r2SCAN meta-GGA gives an O atom (bonded to 4 In; 3.17 Å from the defect) at interstitial H (charge -1; as a hydroxyl; nearest metals In at 2.3 Å, In at 2.4 Å, In at 2.7 Å, In at 2.9 Å and In at 2.9 Å) in amorphous In-Ga oxide (In:Ga = 3:1) (remark: not checked against measurements; a learned potential made the glass; metals trap two of the electrons, and in HSE06 such forms are almost never as stable as charge +1; without the cell's charged background, about 0.2 eV higher per unit of positive charge; with the core hole its sign may differ) an initial-state O 1s binding-energy shift (relative to its element's mean in the defect-free film) of 0.34 eV and an initial-state O 1s binding-energy shift (relative to the same atom without the defect) of -0.13 eV.